DFT results

Formula; Symmetry; System; Functional; Density of states N(E) averaged over approximately E_F ± 0.2 eV [states/eV per atom]
Ca3Mg2In2(100) surface; Immm; 9.3 Å thick film; BLYP; 0.699
NbWMo4(010) surface; Cmm2; 11.2 Å thick film; r²SCAN; 0.656